Computed values

A vanadium-on-zirconium substitution in BaZrN2 (P4/nmm, #129) was studied in r2SCAN with HSE06 band edges (remark: further charges may be stable), where its spectral width of the emission at room temperature (h⁺ capture, initial q = 0) equals 0.41 eV.